Computed values

When chalcopyrite zinc silicon nitride (at 1.5 GPa) is calculated with DD-RSH-CAM, the calculated band gap is 5.36 eV.